* WCrB (Immm), (100) surface, 9.1 Å film: HSE06 work function Φ 4.4 eV
* Pd$_{4}$Ag$_{3}$Cu (No. 12), $\mathrm{Cd_{Pd}}$, substituted fraction x = 1/16: SevenNet-0 (machine-learned potential) substitution energy -0.5 eV
* HgO (P3221), Ge substituting for O, 1 in 12: MACE-MPA-0+D3(BJ) (machine-learned potential) substitution energy 2.0 eV
* Ba$_{2}$IrCu (No. 160), neutral $\mathrm{v_{Cu}}$, 28-site supercell: r2SCAN average DOS within approximately ±0.4 eV of the Fermi level 0.642 states/eV per atom
* In4NAs3 (Amm2), P substituting for As (site 1 of 2), 1 in 12: WC average DOS within approximately ±0.4 eV of the Fermi level 0.177 states/eV per atom
* Rh2O3(II)-type diiron trioxide, $\mathrm{Se_{O}}$ (site 1 of 2), substituted fraction x = 1/24: r2SCAN+rVV10 (remark: doubtful: the run may have ended in a false, metastable or unconverged electronic or spin state) net spin magnetic moment per cell 76 Bohr magnetons
* Sc$_{3}$SiC (No. 221), $\mathrm{In_{Si}}$, 25% In doping: r2SCAN average DOS within approximately ±0.4 eV of the Fermi level 0.355 states/eV per atom
* CuIn$_{4}$(001) surface (No. 125), film thickness 17.3 Å: PBEsol mean nearest-neighbor separation 2.725 Å, film thickness (nucleus to nucleus) 14.33 Å, shortest interatomic contact 2.707 Å
* Hf$_{2}$Ti$_{2}$VSe$_{10}$ (No. 12), two-dimensional (2D) nanosheet, 1 monolayer: r2SCAN+D3(BJ) net magnetization 0.1 μB/atom
* cupric molybdate(110) surface (No. 63), film thickness 9.6 Å: r2SCAN+rVV10 net magnetization 0.2 μB/atom
* Ti$_{4}$C$_{2}$O(001) surface (No. 12), film thickness 13.9 Å: BEEF-vdW (remark: doubtful: it includes the strain energy of another functional's geometry) surface energy per unit area 2.2 J/m^2
* Pt$_{2}$Cu, thin (0001)-oriented layer, about 13 Å thick, with nickel in place of the outermost platinum: HSE12s (remark: doubtful) work function Φ 4.1 eV
* NbCu$_{2}$ (No. 194): r2SCAN+SOC average DOS within approximately ±0.4 eV of the Fermi level 1.052 states/eV per atom
* ZrP$_{2}$O$_{6}$F$_{2}$, neutral $\mathrm{v_{F}}$ in a sheet, 33-atom cell, chemical potentials of the pure elements: WC (remark: doubtful: it includes the strain energy of another functional's geometry) ΔE$_{f}$ 5.2 eV
* bismuth orthoborate(100) surface (No. 14), film thickness 12.4 Å: PBEsol+D3(BJ) ionization potential (IP) 5.7 eV
* V$_{5}$Pd$_{7}$ (No. 12): MEAM (force field) (remark: without LO-TO splitting) highest optical phonon frequency at Γ 261 1/cm
* Cd$_{4}$ZnS$_{4}$Te (No. 160), $\mathrm{Au_{Cd}}$ (site 4 of 4), substituted fraction x = 1/16: r2SCAN+D4 (remark: doubtful) net spin magnetic moment per cell 0.302 Bohr magnetons, maximum site-projected spin moment 0.035 Bohr magnetons
* GeTi3O8 (P2/m), H substituting for O (site 1 of 4), 6.25% H: HSE03 (remark: doubtful) net spin magnetic moment per cell 0.498 Bohr magnetons, maximum site-projected spin moment 0.327 Bohr magnetons
* Ga$_{2}$SiS (No. 122): vdW-DF2 E$_{f}$ -0.4 eV/atom
* UOS (P4/nmm): HSE06 (remark: doubtful) calculated band gap E$_{g}$ 0.3 eV
* Zr$_{3}$O(11-20) surface (No. 182), film thickness 11.2 Å: PBEsol average DOS within approximately ±0.2 eV of the Fermi level 0.880 states/eV per atom
* Ni3N (P6322), (11-20) surface, 9.1 Å film: r2SCAN surface energy per unit area 2.0 J/m^2
* Ca$_{2}$Ir$_{4}$ZnGa$_{3}$ (No. 115), $\mathrm{Al_{Ga}}$ (5-fold site), 16.7% Al doping: r2SCAN-L average DOS within approximately ±0.4 eV of the Fermi level 0.364 states/eV per atom
* Hf$_{2}$Pd$_{2}$Cu$_{2}$InGa (No. 115), neutral $\mathrm{v_{Ga}}$, 32-atom cell, chemical potentials of the pure elements: PBEsol ΔE$_{f}$ 2.9 eV
* diindium selenide (No. 164): r2SCAN calculated band gap E$_{g}$ 0.0 eV
* SrY4Se5 (R-3m): r2SCAN unit-cell edge length a 4.142 Å, lattice parameter c 50.55 Å
* Ag$_{2}$Cu$_{2}$TeO$_{6}$ (No. 12): HSEsol (remark: not the ground state) maximum site-projected spin moment 0.744 Bohr magnetons
* ordered CdS$_{0.25}$Se$_{0.75}$ (No. 31), $\mathrm{Sb_{Se}}$ (site 1 of 2), substituted fraction x = 1/12: PBEsol substitution energy 2.3 eV
* V$_{3}$Mo$_{5}$N$_{8}$ (No. 164), $\mathrm{Cl_{N}}$ (next to 3 Mo and 3 V), substituted fraction x = 1/16: OFR2 average DOS within approximately ±0.4 eV of the Fermi level 0.447 states/eV per atom
* AgNCO (R3m), neutral Li interstitial, 32-atom cell: PBEsol (remark: doubtful) calculated width of the largest electronic gap close to E$_{F}$ 0.894 eV
* TiTaNb2N4 (P4mm): PET-OMat-S (machine-learned potential) B$_{0}$ 292 GPa
* Mn$_{3}$Fe, thin (0001)-oriented layer, ~12 Å slab cut parallel to {0001} of the hexagonal parent structure, with Ni occupying the outermost Fe sites: r2SCAN work function Φ 5.0 eV